MoAl [P4/nmm], (100) surface, 6.4 Å film; r2SCAN+SOC; density of states within about 0.2 eV of the Fermi level: 0.831 states/eV per atom
GaAl2N2P [P3m1, no. 156], (11-20) face, 8.3 Å thick; r2SCAN meta-GGA; surface energy: 0.76 J/m²